Calculated properties

An ultrathin sheet of InSnTe was studied in SG4, where its ionization potential equals 4.52 eV.

Within HSE06+D3, LaBiO₂Br₂ (space group P4mm) is found to have an onset of strong absorption (10 per μm) of 4.675 eV, a reflectance at 589 nm of 15.06 %, a refractive index at 589 nm of 2.269, an extinction coefficient at 589 nm of 0.000, a refractive index at 193 nm of 2.727 and an extinction coefficient at 193 nm of 1.278.

Within PET-MAD-S 1.6 (machine-learned potential), Ga₂BAs₂Sb (space group Imm2) is found to have a formation energy of -0.17 eV/atom.

Within PET-MAD-S 1.6 (machine-learned potential), ordered Ga₀.₂In₀.₈As₀.₁P₀.₃Sb₀.₆ (space group Pm) is found to have a volume of 30.2 Å³/atom.